Formula & Space group & System & experiment & Functional & Remark & Magnetic moment per atom [μB per atom] \\
\hline
Ga2Rh15Gd2C3 & R-3m, No. 166 & - & - & PBE+U & - & 0.64 \\
AlPtCoTi & Pmmm, No. 47 & biaxial ε_∥ = -0.8%, (001) plane & - & GGA-PBEsol & - & 0.22 \\
NiCo & R-3m, No. 166 & - & NiCo (Fm-3m): saturation moment per atom 1.2 μB (extrapolated to 0 K and infinite field, magnetic induction) & r2SCAN meta-GGA & - & 1.25 \\
rutile iron(II) fluoride & - & biaxial ε_∥ = -1%, (001) plane & FeF2 (amorphous): saturation moment per atom 1.3 μB (film, approximate; saturated at high field, below 21 K, magnetization) & GGA-PBEsol & - & 0.00 \\
WVO5 & Amm2, No. 38 & - & - & PBE+rVV10L & - & 0.11 \\
CdSnCu2O4 & C2 & - & - & revPBE & doubtful: the run may have ended in a false, metastable or unconverged electronic or spin state & 0.00 \\
V2NdSrO5 & P4/mmm, No. 123 & - & - & GGA-PBEsol & doubtful: the cells may be in different spin or electronic states, so their differences needn't come from the stated change & 0.38 \\
MnNaH3 & Pm-3m, No. 221 & biaxial ε_∥ = -0.75%, (111) plane & - & GGA-PBEsol & not the ground state & 0.00 \\
Ni3Ga & Pm-3m & - & Ni3Ga (Pm-3m): saturation moment per atom 0.122 μB (doped with 1 at.% Fe; printed per Fe atom, magnetization) & GGA-PBEsol & - & 0.18 \\
PdRuFe2 & Pmmm, No. 47 & - & - & DFT-LDA & - & 0.97 \\
NiCo2Fe & P4mm, No. 99 & - & - & revPBE & - & 1.64 \\
ScBi2FeO6 & R3 & - & - & LAK & - & 0.49 \\